Calculated properties

amorphous silicon oxycarbide with 9% C and no H (modelled as Si42C10O64), reaction Si-C + H2S → Si-SH + H-C of one molecule with one Si-C bond, at one 1.94 Å bond picked for a low transition state, with the attacked Si bonded to 3 O and 1 C, and the leaving C to 4 Si at angles of 106°, 110° and 114° to the bond; r2SCAN+rVV10 (remark: the glass is a bond-switching model); zero-point correction to the energy of the molecule beside the bond before it reacts (relative to the free gas and the empty glass): 0.04 eV; zero-point correction to the transition-state energy (relative to the free gas and the empty glass): 0.07 eV; zero-point correction to the reaction energy (from the free gas and the empty glass): 0.18 eV